{"compound": "BMe3 adsorbed on bare Ir(111)", "system": "non-dissociative adsorption, θ = 0.98 nm⁻²", "method": "r2SCAN+rVV10", "remark": "this method missed its lab check; at best metastable, as a reacted form is lower in r2SCAN+rVV10", "adsorption energy E_ads (negative = exothermic) [eV]": -0.60}
{"compound": "N2O + bare rutile TiO2(110) system", "system": "non-dissociative adsorption, θ = 0.87 nm⁻²", "method": "ωB97M-V//r2SCAN+rVV10", "remark": "depends on the slab's thickness", "adsorption energy E_ads (negative = exothermic) [eV]": -0.57}
{"compound": "H2O2 adsorbate on a bare β-Ga2O3(010) slab", "system": "non-dissociative adsorption, θ = 0.73 nm⁻²", "method": "ωB97M-V//r2SCAN+rVV10", "remark": "the surface is metastable, as it has a lower form; at best metastable, as a reacted form is lower in r2SCAN+rVV10", "adsorption energy E_ads (negative = exothermic) [eV]": -2.27}
{"compound": "Ru(EtCp)2 adsorbed on amorphous InGaZnO4 with 6.9 OH per nm²", "system": "non-dissociative adsorption, θ = 0.86 nm⁻²", "method": "rev-vdW-DF2//r2SCAN+rVV10", "remark": "not checked against measurements; one small patch, and a learned potential made the glass; the surface is metastable, as it has a lower form", "adsorption energy E_ads (negative = exothermic) [eV]": -1.08}
{"compound": "HexSH adsorbed on amorphous Si2N2O with 1.7 NH2, 3.4 OH and 3.4 NH per nm²", "system": "coverage 0.85 per nm², intact", "method": "RPBE-D3//r2SCAN+rVV10", "remark": "not checked against measurements; one small patch, and a learned potential made the glass; the surface is metastable, as it has a lower form", "adsorption energy E_ads (negative = exothermic) [eV]": -0.78}
{"compound": "Ti(NMe2)4 adsorbed on hydroxylated monoclinic ZrO2(-111), with 4.5 bridging OH per nm²", "system": "coverage 0.75 per nm², intact", "method": "RPBE-D3//r2SCAN+rVV10", "remark": "not checked against measurements; a bond of the surface opens", "adsorption energy E_ads (negative = exothermic) [eV]": -1.52}
{"compound": "BuSH adsorbed on bare RuO2(110)", "system": "coverage 0.85 per nm², intact", "method": "vdW-DF2", "remark": "the same calculation in r2SCAN+rVV10 missed its lab check; at best metastable, as a reacted form is lower in r2SCAN+rVV10", "adsorption energy E_ads (negative = exothermic) [eV]": -1.75}
{"compound": "O2 on free-standing monolayer MoS2 with 1/16 of the top-layer S atoms removed", "system": "non-dissociative adsorption, θ = 0.72 nm⁻²", "method": "ωB97M-V//r2SCAN+rVV10", "remark": "not checked against measurements", "adsorption energy E_ads (negative = exothermic) [eV]": -2.39}
{"compound": "neopentane adsorbed on hydroxylated α-Al2O3(0001), with 15.3 bridging OH per nm²", "system": "non-dissociative adsorption, θ = 0.73 nm⁻²", "method": "r2SCAN+rVV10", "remark": "not checked against measurements", "adsorption energy E_ads (negative = exothermic) [eV]": -0.38}
{"compound": "N2/α-cristobalite SiO2(101) with 4.9 Si–CH3 nm⁻²", "system": "non-dissociative adsorption, θ = 0.61 nm⁻²", "method": "RPBE-D3//r2SCAN+rVV10", "remark": "not checked against measurements", "adsorption energy E_ads (negative = exothermic) [eV]": -0.14}
{"compound": "HfCl4 adsorbed on the hydroxylated monoclinic HfO2 (-111) surface (2.3 terminal OH/nm² and 2.3 bridging OH/nm²)", "system": "non-dissociative adsorption, θ = 0.76 nm⁻²", "method": "RPA@PBEsol//r2SCAN+rVV10", "remark": "not checked against measurements; partly dissociated, with a bond stretched by over 18%; at best metastable, as a reacted form is lower in r2SCAN+rVV10; a bond of the surface opens", "adsorption energy E_ads (negative = exothermic) [eV]": -2.97}
{"compound": "RuCp2 adsorbed on β-Si3N4(0001) with 6.0 OH and 6.0 NH per nm²", "system": "coverage 0.67 per nm², intact", "method": "r2SCAN+rVV10", "remark": "not checked against measurements; the surface is metastable, as it has a lower form", "adsorption energy E_ads (negative = exothermic) [eV]": -0.64}
{"compound": "CH3 adsorbed on Si-terminated CoSi2(111)", "method": "r2SCAN+rVV10//rev-vdW-DF2", "remark": "the same calculation in rev-vdW-DF2 missed its lab check", "E_ads (negative if bound) [eV]": -2.34, "ΔEf [CH4(g)/H2(g) reference] [eV]": 0.01}
{"compound": "GaMe3 adsorbed on a free sheet of graphene", "system": "non-dissociative adsorption, θ = 0.77 nm⁻²", "method": "r2SCAN+rVV10", "remark": "not checked against measurements", "adsorption energy E_ads (negative = exothermic) [eV]": -0.50}
{"compound": "Si2H6 adsorbed on Cu(111)", "method": "rev-vdW-DF2", "remark": "this method missed its lab check; an adsorbate has partly split", "E_ads (negative if bound) [eV]": -0.98, "ΔEf [SiH4(g)/H2(g) reference] [eV]": -0.87}
{"compound": "BH3 adsorbed at the bare (100) facet of TiN", "system": "non-dissociative adsorption, θ = 0.86 nm⁻²", "method": "vdW-DF2", "remark": "the same calculation in r2SCAN+rVV10 missed its lab check; counts from the monomer, though the vapour can be largely dimers", "adsorption energy E_ads (negative = exothermic) [eV]": -1.75}